compound; system; functional; remark; core-level Mo 3d5/2 binding energy (from the Fermi level, calibrated to one measured line) [eV]; core-level Mo 3d5/2 binding-energy shift (relative to the substrate's own line) [eV]; initial-state part of the Mo 3d5/2 shift (relative to the substrate's own line) [eV]; final-state (screening) part of the Mo 3d5/2 shift (relative to the substrate's own line) [eV]
pristine Mo(110); "surface Mo atom (bonded to H and 10 Mo, and to C of the adsorbate; level with the adsorbate-free surface's top heavy atom; one of 2 alike) beside intact adsorbed MgCp2, coverage 0.89 per nm²"; r2SCAN ΔSCF on r2SCAN+rVV10 geometries; "its lab check passed, but had no case like this; partly dissociated, with a bond stretched by over 18%"; 227.64; -0.26; -0.17; -0.09